Simulation summary

Task: estimate the PBE result for GdScO₃ (Pnma) (-3% strain applied along the [100] axis).
Answer: magnetization M 1.4 Bohr magnetons per atom